First-principles data

CH3CHCH2 on η2-CuAl(001) with mixed Al/Cu termination (cell axes ordered b < c < a) by detailed balance with unit sticking on optB88-vdW//rev-vdW-DF2 (remark: the same calculation in rev-vdW-DF2 missed its lab check on binding energies) -> log₁₀ of the desorption rate coefficient in s⁻¹ at 200 °C 3.2, log₁₀ of the desorption rate coefficient in s⁻¹ at 300 °C 5.7, log₁₀ of the desorption rate coefficient in s⁻¹ at 400 °C 7.5